First-principles data

Crystal  Case  Functional  Remark  A_iso(²⁹Si) [MHz]  A_dip(²⁹Si) (A∥ = A_iso + 2A_dip) [MHz]
silicon-I  point defect Ruᵢ, charge -1, spin 1/2, about D2d symmetry, nucleus: Si with 4 Si at 2.36 Å, 6.09 Å from the atom with the most spin, mean of 8 alike  DD-PBE0 on HSE06 geometries  the isotropic part lacks core polarization  3.17  -0.36
4H-silicon carbide  P_C–N_C center, 4H polytype, charge +1, spin 1/2, on the hexagonal site of C and the hexagonal site of C, about C1 symmetry, nucleus: Si with 3 C at 1.87 to 1.89 Å and 1 N at 1.90 Å, 2.74 Å from the atom with the most spin  HSE06  sensitive to the k-mesh; the isotropic part lacks core polarization  3.46  -5.56
beta-silicon nitride  P_Si–P_Si center, charge +1, spin 1/2, about C1 symmetry, nucleus: Si with 4 N at 1.72 to 1.75 Å, 5.99 Å from the atom with the most spin  PBEsol on HSE06 geometries  this charge is never the stable one; the isotropic part lacks core polarization  -30.2  -1.65
low quartz (silica)  Hᵢ–Al_Si center, charge -1, spin 1/2, about C1 symmetry, nucleus: Si with 4 O at 1.57 to 1.63 Å, 3.52 Å from the atom with the most spin  PBEsol on HSE06 geometries  this charge is never the stable one; the isotropic part lacks core polarization  -8.31  -0.82